First-principles data

LaBrI2 in P21/m, (110) surface, 11.6 Å film by BLYP+D3(BJ) => calculated band gap 2.1 eV
As1 Cu1 Ga2 Te2(100) surface in I-4m2, film 4.2 angstroms in thickness by HSE06 => calculated band gap 1.1 eV